Task: estimate the ωB97X-D3(BJ) result for gaseous SbH(tBu)2⁺ (doublet, cation of: bis(tert-butyl)hydridoantimony).
Answer: charge on the Sb atom from Hirshfeld population analysis (HPA) 0.56 e, Hirshfeld charge of the lone H atom attached to the central Sb atom 0.00 e, Hirshfeld charge on each tert-butyl ligand 0.22 e, Hirshfeld ρ$_{s}$(Sb) 0.70, Hirshfeld spin density on the terminal H of the central Sb atom 0.03 and Hirshfeld spin population on each tert-butyl ligand 0.14

Task: estimate the optB86b-vdW on r²SCAN geometries result for vacancy-assisted Au migration in tungsten carbide (P$\bar{6}$m2, #187) (occupying the W lattice site, associated with a missing W atom) (remark: not checked against measurements; activation energies built on it missed their lab check).
Answer: barrier to migration parallel to the (001) plane 4.15 eV, upper bound on the barrier to 3D long-range migration, E$_{m}$ 4.67 eV and highest saddle-point energy for solute jumps, relative to the most stable solute–vacancy pair 3.09 eV

Q: What does binary-encounter-Bethe (BEB) theory on G0W0 levels//ωB97X-D3(BJ) give for gaseous Ru(CO)4(PMe3) (name: tetracarbonyl(trimethylphosphine)ruthenium) (remark: not checked against measurements)?
A: The maximum total EI cross section is 31.4 Å² and the electron energy at the ionization cross section maximum is 80 eV.

Task: estimate the optB86b-vdW on r²SCAN geometries result for Ta$_\text{Zr}$ in zirconium diboride (P6/mmm, #191) (remark: not checked against measurements; may not be converged with the cell's size).
Answer: solution energy of Ta relative to bulk Ta and bulk Zr 0.98 eV

Q: What does r²SCAN+rVV10//rev-vdW-DF2 give for the dissociation of adsorbed N$_{2}$H$_{4}$ into 2 adsorbed NH$_{2}$ on Rh(211) at an acac precoverage of 1.7 nm⁻² (1.78 nm² cell, acac: acetylacetonate) (remark: not checked against measurements; the slab's lower magnetic state isn't used)?
A: The ΔE of reaction with adsorbates at infinite separation is -2.01 eV.

Q: What does HSE06-D3(BJ) give for the band of the wag of NH2 bonded to Al and Hf (mixed with the twist of NH2 bonded to Al and Hf; one mode per cell) at the reacting site after the step N-H* + HfCl4 → N-HfCl3* + HCl on AlN(10-10), with one NH2 on each top Al and one H on each top N (0.9 nm² cell) (remark: not checked against measurements; this method's intensities are noisy here, and weak ones by twofold or more; the product may have lower forms)?
A: The IR intensity per cell with the field normal to the surface is 44 km/mol.

Task: estimate the HSE06 result for the H$_\text{i}$-V$_\text{Si}$ associate in 3C-silicon carbide (most favourable atomic arrangement for each defect charge) (remark: the spin is unsure; not checked against measurements).
Answer: (0/-1) charge transition level above the VBM at -1.5% hydrostatic volume change 1.505 eV, (0/-1) charge transition level above the VBM at +1.5% hydrostatic volume change 1.549 eV, (0/-1) transition level above the valence band maximum under -2% biaxial (001) in-plane strain, for the lowest-energy orientation 1.417 eV, (0/-1) transition level above the valence band maximum under +2% biaxial (001) in-plane strain, for the lowest-energy orientation 1.432 eV, thermodynamic transition level (0/-1) relative to the valence band maximum, uniaxial stress along [110] giving -1% strain, energetically preferred orientation 1.448 eV and thermodynamic transition level (0/-1) relative to the valence band maximum, uniaxial stress along [110] giving +1% strain, energetically preferred orientation 1.493 eV

Task: estimate the rev-vdW-DF2 on r²SCAN+rVV10 geometries result for one Cs atom on free-standing monolayer 1T-ZrS2 with one S vacancy in the upper face (remark: not checked against measurements).
Answer: activation energy for passing through the sheet from above, starting from the landing site 4.97 eV and crossing barrier from the lower face to the upper face, with the landed adatom as initial state 5.03 eV

Task: estimate the optB88-vdW//rev-vdW-DF2 result for the surface reaction Mo(NH$_{2}$)(CO)$_{5}$(ads) → Mo(NH$_{2}$)(CO)$_{4}$(ads) + CO(ads) on Mo/N-terminated β-Mo$_{2}$N(001) (remark: this method puts whole depositions too far uphill; a ligand is bound by another atom than usual).
Answer: ΔE of reaction with adsorbates at infinite separation -1.69 eV

Task: estimate the DD-r²SCAN result for Ir$_\text{Ge}$ in germanium (most favourable atomic arrangement for each defect charge) (remark: the spin is unsure).
Answer: relaxation volume in charge state -1 with the Fermi level at the valence band maximum -2.8 Å3, relaxation volume in charge state -1 with the Fermi level at the conduction band minimum -10.5 Å3, min. slope of formation energy vs. (001) biaxial tensile strain across orientational variants of the defect, q = -1, E$_{F}$ = VBM -54 meV/%, max. slope of formation energy vs. (001) biaxial tensile strain across orientational variants of the defect, q = -1, E$_{F}$ = VBM 52 meV/%, strain derivative of the defect formation energy for uniaxial stress along [110] (tensile strain positive), charge state -1, E$_{F}$ at the VBM, minimum over defect orientations -104 meV/% and maximum strain derivative of the defect formation energy over orientations, uniaxial tension along [110], charge state -1, Fermi level at the VBM 51 meV/%

Task: estimate the G0W0@ωB97X-D3(BJ)//ωB97X-D3(BJ) result for gaseous MnI(CO) (name: carbonyliodomanganese) (remark: not checked against measurements).
Answer: vertical ionization energy from occupied level 7 (counted from the HOMO, degenerate levels as one) 10.5 eV, vertical ionization energy from occupied level 8 (counted from the HOMO, degenerate levels as one) 11.1 eV, vertical ionization energy from occupied level 9 (counted from the HOMO, degenerate levels as one) 11.2 eV, vertical ionization energy from occupied level 10 (counted from the HOMO, degenerate levels as one) 12.0 eV, vertical ionization energy from occupied level 11 (counted from the HOMO, degenerate levels as one) 12.0 eV and vertical ionization energy from occupied level 12 (counted from the HOMO, degenerate levels as one) 15.7 eV

Task: estimate the HSE06 result for gallium interstitial close to the amorphous Al$_{2}$O$_{3}$/amorphous InGaZn$_{4}$O$_{7}$ interface (located 1.0 Å inside the amorphous InGaZn$_{4}$O$_{7}$ layer from interface 1, coordinated by 5 O at charge +3 and by 3 O + 1 Zn at charge +1) (remark: one site in one model; one charge is only metastable; includes a wider rearrangement of the stack; the defect moves or rebonds away from this site; this method missed its lab check).
Answer: +3/+1 trap level above the valence band edge of amorphous Al$_{2}$O$_{3}$ 2.80 eV and depth of the (+3/+1) defect level below the conduction band edge of amorphous Al$_{2}$O$_{3}$ 2.64 eV